Computed values

F6LiSb in Fm-3m, No. 225 / PET-MAD-S 1.6 (machine-learned potential) / arithmetic mean of the Voigt and Reuss shear moduli 17.65 GPa / E_Hill 45.33 GPa / elastic modulus C11 64.69 GPa / elastic modulus C12 20.10 GPa / elastic modulus C44 15.09 GPa / Voigt-Reuss-Hill Poisson ratio ν_VRH 0.284
AgPtCu4 in F-43m / EAM (force field) / volume per atom 12.9 Å³/atom